First-principles data

When the polar Pca2₁ phase of ZrO₂ with 3.12 cat.% Sc and 3.12 cat.% Ta (zero stress, single Zr₃₀ScTaO₆₄ SQS, homogeneous polarization switching via Pbcm, O ions crossing the cation planes) is calculated with r²SCAN+rVV10, the mean distance moved by the anions relative to the cations is 0.696 Å and the Z* of an anion averaged over its travel is -2.02 e.